Computed values

r2SCAN+D4 gives RaHf (P4/nmm) a volume of 37.0 Å³ per atom.
hybrid DFT (HSE06) predicts that TaMn₃O₈ (Immm) has a calculated least direct gap of 1.64 eV, a density of 6.48 g/cm³ and an energy above competing phases of 25 meV/atom.
DFT (r2SCAN) predicts that DyFeB4 (Cmmm) has a density of 7.59 g/cm³, an energy above competing phases of -28 meV/atom and a states at Fermi level of 0.19 per eV per atom.
DFT (r2SCAN) gives Zr₃Sc₄MnN₈ (R3̄m) a net magnetic moment of 0.00 μB per atom.
DFT (r2SCAN) predicts that Sc4Zr3O12 (P-1) has a net magnetic moment of 0.00 μB per atom.
DFT (r2SCAN) gives the Ta₃ScC₄(100) surface (Pm3̄m) a surface energy of 1.66 J/m².
r2SCAN+rVV10 predicts that Sb₃AsO₆ (P2₁) has a formation energy of -1.40 eV per atom.
DFT (r2SCAN) predicts that the Au₂Ag₃Rb(112̄1) surface (P6/mmm) has a surface energy of 0.65 J/m².